At the PBEsol level, C5PtSi5Sn (P3m1) shows an a-axis lattice constant of 3.167 Å, a lattice parameter c of 17.05 Å, a crystal density of 5.768 g/cm3 and an average nearest-neighbor distance of 1.935 Å. According to PBE, NiPt2Rh (P3m1) has an E_f of 0.04 eV per atom.